When CeMoO4Cl [Pc] (on the r2SCAN+U structure) is calculated with PBE0, the calculated band gap is 3.5 eV. When beta-Ba2TiO4 is calculated with optB88-vdW, the calculated band gap is 4.3 eV. When IrS2 [Pnma] (on the r2SCAN structure) is calculated with CAM-B3LYP, the calculated band gap is 3.7 eV. When it is measured, the optical gap is 0.9 eV (orthorhombic, polycrystal, p-type). When K2ReH9 [P-62m] is calculated with HSEsol, the calculated band gap is 6.3 eV.